crystal	space group	method	result
orthorhombic Bi2OS2	Cmc2_1, No. 36	r2SCAN shifted to the HSE06 gap+SOC	static refractive index n(0) 3.32; high-frequency dielectric constant 11.0; real refractive index (589 nm) 4.34; Δn (long-wavelength limit) 0.380; optical birefringence at 589 nm 0.849; direct absorption edge (α = 1 μm⁻¹) 1.68 eV
orthorhombic VCrP	Ima2, No. 46	DFT (r2SCAN)	shortest Cr–P bond length 2.26 angstrom; shortest V–P bond length 2.42 angstrom
Cs2InAs	Amm2	r2SCAN+rVV10	electron effective mass for density of states calculations 2.4 m_0; effective density of states in the conduction band at 300 K 9.4e+19 cm^-3; energy distance from the lowest conduction band to the next 0.99 eV; effective hole mass 1.9 m_0; valence-band density-of-states effective mass 3.1 m_0; valence band effective density of states N_v at 300 K 1.4e+20 cm^-3
orthorhombic SrIr3Si2	Imma, No. 74	DFT (r2SCAN)	volume-specific absorption cross-section σ_abs/V of a small sphere in H₂O (400–700 nm) 19 μm²/μm³; volume-specific absorption cross-section σ_abs/V of a small sphere in H₂O (700–1350 nm) 5.1 μm²/μm³